Within DFT-HSE06, a Be–Ti defect pair (Be_Al–Ti_Al) in aluminum nitride (charge -1, spin 1/2, about Cs symmetry, nucleus: Al with 4 N at 1.88 to 1.90 Å, 2.94 Å from the atom with the most spin, mean of 2 alike) (remark: the sign means little, as η is near 1) is found to have a ²⁷Al quadrupolar coupling constant of -2.48 MHz and a quadrupolar asymmetry parameter ηQ of 0.98.